Computed values

[r2SCAN with semicore states] amorphous In-Ga-Zn oxide (In:Ga:Zn = 5:1:6), In atom (bonded to 5 O at 2.05 to 2.17 Å), defect-free, quenched sample 5 (remark: such values missed their lab check, which had only other elements; a learned potential made the glass): indium-115 quadrupolar coupling C_Q = 239 MHz